DFT results

[GGA-PBE] MgPbSSe in No. 160: lowest optical phonon at the zone centre (negative if imaginary) = 66.96 cm⁻¹
[MACE-MPA-0 (machine-learned potential)] Sr₂HfZrO₆ in No. 87: lowest optical phonon at the zone centre (negative if imaginary) = -84.95 cm⁻¹
[GGA-PBEsol] TiNb₄AlC₂ in No. 187: lowest optical phonon at the zone centre (negative if imaginary) = -73.53 cm⁻¹
[GGA-PBE] Au₄N₃F₃ in No. 5: lowest optical phonon at the zone centre (negative if imaginary) = -152.8 cm⁻¹
[SevenNet-0+D3(BJ) (machine-learned potential)] SrFI in No. 129, 2D sheet, 2 layers: lowest optical phonon at the zone centre (negative if imaginary) = 14.51 cm⁻¹
[GGA-PBE] Sc3Al2N5 in Immm: lowest optical phonon at the zone centre (negative if imaginary) = 89.24 cm⁻¹
[GGA-PBEsol] YSc₂InN₄ in No. 139: lowest optical phonon at the zone centre (negative if imaginary) = 115.9 cm⁻¹
[GGA-PBE] HfZr in R-3m: lowest optical phonon at the zone centre (negative if imaginary) = 64.26 cm⁻¹
[GGA-PBE] MnZnTe2 in P-3m1: lowest optical phonon at the zone centre (negative if imaginary) = 64.15 cm⁻¹
[PET-MAD-S 1.6 (machine-learned potential)] BaHfZn₂ in No. 123: lowest optical phonon at the zone centre (negative if imaginary) = 64.89 cm⁻¹
[PET-OMat-S+D3(BJ) (machine-learned potential)] Bi2Sb4Se6Te3 in C2/m: lowest optical phonon at the zone centre (negative if imaginary) = 34.60 cm⁻¹
[MACE-MPA-0+D3(BJ) (machine-learned potential)] Sb₂STe₂ in No. 160: lowest optical phonon at the zone centre (negative if imaginary) = 59.64 cm⁻¹
[MACE-MPA-0+D3(BJ) (machine-learned potential)] RuNiSi2 in P21: lowest optical phonon at the zone centre (negative if imaginary) = 130.2 cm⁻¹
[PET-OMAD-S+D3(BJ) (machine-learned potential)] Bi₂Sb₂Se₃Te₃ in No. 8: lowest optical phonon at the zone centre (negative if imaginary) = 40.27 cm⁻¹
[PET-OMAD-S (machine-learned potential)] TiNbC in No. 156: lowest optical phonon at the zone centre (negative if imaginary) = 212.2 cm⁻¹
[PET-MAD-S 1.6 (machine-learned potential)] Sc₂InAlN₄ in No. 12: lowest optical phonon at the zone centre (negative if imaginary) = 167.8 cm⁻¹